Within r²SCAN, Sr₂ZrRh₄Sb₃ in P4̄m2 is found to have an average Bader charge of Sr of 1.38 e, an average Bader charge of Zr of 1.45 e, an average Bader charge of Rh of -0.93 e and an average Bader charge of Sb of -0.16 e. Within r²SCAN, Mn₃Ga₂Al in Cmmm is found to have an average Bader charge of Mn of 0.09 e, an average Bader charge of Ga of -0.53 e and an average Bader charge of Al of 0.80 e. Within r²SCAN, La₄Ir₂Pd in C2/m is found to have an average Bader charge of La of 1.24 e, an average Bader charge of Ir of -1.87 e and an average Bader charge of Pd of -1.21 e. K₂Na₃InCl₆ in C2/m was studied in r2SCAN+rVV10, where its average Bader charge of K equals 0.84 e, its average Bader charge of Na equals 0.88 e, its average Bader charge of In equals 0.76 e and its average Bader charge of Cl equals -0.85 e. ScGa₇N₈ in Cm was studied in r²SCAN, where its average Bader charge of Sc equals 1.89 e, its average Bader charge of Ga equals 1.64 e and its average Bader charge of N equals -1.67 e. ScRh3As2 in C2/m was studied in r²SCAN, where its average Bader charge of Sc equals 1.67 e, its average Bader charge of Rh equals -0.41 e and its average Bader charge of As equals -0.23 e. Ho₅Bi₃ in Pnma was studied in r2SCAN+rVV10, where its average Bader charge of Ho equals 1.10 e and its average Bader charge of Bi equals -1.84 e. Na₂NiO₃ in Fddd was studied in r2SCAN+U, where its average Bader charge of Na equals 0.85 e, its average Bader charge of Ni equals 1.49 e and its average Bader charge of O equals -1.07 e.